Simulation summary

Formula	Space group	Case	Method	Result
RuSb	Pnma	(010) plane strained biaxially by +0.8%	revTPSS	D(E) averaged from about 0.2 eV below to about 0.2 eV above EF 0.914 states/eV per atom
Ca2Ni2O5	P4/mmm	(110) plane strained biaxially by +3.6%	SG4	D(E) averaged from about 0.2 eV below to about 0.2 eV above EF 0.582 states/eV per atom; E_strained − E_unstrained 22.00 meV per atom; average in-plane stress (tensile positive) 8.796 GPa